Calculated properties

Q: What does r²SCAN+rVV10 give for the reaction Ga(CH3)2* → GaCH3* + CH3(g) (desorption of a radical) at a surface P atom on otherwise clean InP(110) (1.47 nm² cell)?
A: The length of the Ga-C bond before it breaks is 1.96 Å.

Task: estimate the r²SCAN+rVV10 result for the reaction C2H5* → C2H5(g) (desorption of a radical) at a surface Ga atom on H-precovered GaN(0001), reaction site excepted (H on three top atoms in four, a neighbouring Ga bears H, 1.05 nm² cell).
Answer: length of the Ga-C bond before it breaks 1.98 Å